Calculated properties

amorphous InGaZnO4 (cooled at 270 K/ps), Ga atom (bonded to 4 O; 3.18 Å from the defect) at interstitial H (charge -1; as H on metal; nearest metals Ga at 1.6 Å, Zn at 2.5 Å, Zn at 2.8 Å, Ga at 3.1 Å and Ga at 3.2 Å); HSE06 on r2SCAN geometries (remark: such values missed their lab check; a learned potential made the glass; usually not the lowest form at this charge); ⁷¹Ga QCC (C_Q) -25.3 MHz